First-principles data

Calculations on interstitial C in Re (space group P63/mmc) (most stable site, C next to 6 Re) with r2SCAN yield a d_min(C-Re) of 2.04 Å and a distance between the C atom and the closest Re site of the perfect lattice of 1.95 Å.